Within r2SCAN meta-GGA, an O atom (bonded to 3 Ga; 2.42 Å from the defect) at an O vacancy holding one H (charge +1; as H on metal; the missing O was bonded to 4 Ga; nearest metals Ga at 1.9 Å, Ga at 2.1 Å, Ga at 2.5 Å, Ga at 2.7 Å and Ga at 3.0 Å) in a-In-Ga-O (cation ratio In:Ga = 1:5) (remark: not checked against measurements; a learned potential made the glass; the structure isn't a minimum in HSE06; includes a lasting rearrangement of the glass; without the cell's charged background, about 0.2 eV higher per unit of positive charge; with the core hole its sign may differ) is found to have an initial-state O 1s core-level binding energy shift relative to the O average in the defect-free film of -0.10 eV and a defect-induced initial-state shift in the O 1s binding energy of the same atom of -0.01 eV.
Within r²SCAN with semicore states, an O atom (bonded to 1 Ga and 3 Zn at 1.90 to 2.30 Å) (the higher in coupling of 2 such) in a-Ga-Zn-O (cation ratio Ga:Zn = 1:2) (defect-free, quenched sample 5) (remark: such values missed their lab check; a learned potential made the glass) is found to have a NQCC C_Q for ¹⁷O of 4.87 MHz.
near-interface V_Si in a SiO2/Si0.75Ge0.25(001) stack (Si0.75Ge0.25 strained to Si) (5.0 Å into the Si0.75Ge0.25 from interface 1, at a site bonded to 1 Ge + 3 Si) was studied in r2SCAN meta-GGA (remark: one site in one model; a nearby site is lower; a lower state of another sort isn't counted; not converged with the cell's size; the same calculation in HSE06 missed its lab check), where its (0/-1) charge transition level above the VBM of Si0.75Ge0.25 equals 0.10 eV.
Within r2SCAN meta-GGA, an O atom (bonded to 2 In and 1 Ga; 2.90 Å from the defect) at interstitial H (charge -1; as H on metal; nearest metals Zn at 1.7 Å, Zn at 1.8 Å, In at 3.0 Å, Ga at 3.0 Å and In at 3.2 Å) in amorphous In-Ga-Zn-O (In:Ga:Zn = 2:1:2) (remark: not checked against measurements; a learned potential made the glass; usually not the lowest form at this charge; without the cell's charged background, about 0.2 eV higher per unit of positive charge; with the core hole its sign may differ) is found to have an initial-state O 1s core-level binding energy shift relative to the O average in the defect-free film of 0.07 eV and a defect-induced initial-state shift in the O 1s binding energy of the same atom of 0.06 eV.
Within DD-RSH-CAM, a Ca-on-Y substitution in YAG (Y3Al5O12) is found to have a nearest-neighbour distance dNN of Ca (neighbour: O), charge -1 of 2.36 Å and a displacement of Ca from the lattice site in charge state -1 of 0.00 Å.
a free-standing (111) film of 5 cation layers cut from non-polar orthorhombic (Pbcn) HfO2 (indexed on a 4.9 × 5.7 × 5.2 Å cell, bare) was studied in r²SCAN on r²SCAN+rVV10 geometries (remark: not checked against measurements; it may have no barrier to the lower form; only metastable), where its surface energy σ (mean of both faces) equals 1.5 J/m2, its ΔE vs. bulk monoclinic (P21/c) equals 539.5 meV per cation and its size of the vacuum-level shift from one face to the other equals 0.00 eV.
An O atom (bonded to 2 In and 1 Ga; 3.45 Å from the defect) at an O vacancy (charge +2; the missing O was bonded to 3 In; nearest metals In at 1.8 Å, In at 2.1 Å, In at 2.5 Å, In at 3.3 Å and Ga at 3.3 Å) in amorphous In-Ga oxide (In:Ga = 2:1) was studied in LAK on r²SCAN geometries (remark: such values missed their lab check; a learned potential made the glass; includes a lasting rearrangement of the glass), where its NQCC C_Q for ¹⁷O equals 4.44 MHz.
Within r2SCAN meta-GGA, F_O-doped rutile-type GeO2 (P42/mnm) at 2.08% O-site occupancy (1.5×10^21 cm^-3) (periodic array of neutral dopants, at the undoped r2SCAN lattice, no spin-orbit coupling) (remark: the same calculation in HSE06 missed its lab check) is found to have a Fermi level position with respect to the valence band edge (EF − Ev) of 3.653 eV, an upward shift of the absorption onset energy of 1.436 eV, an electron optical effective mass of 0.499 mₑ and a bare free-carrier plasmon energy of 2.03 eV.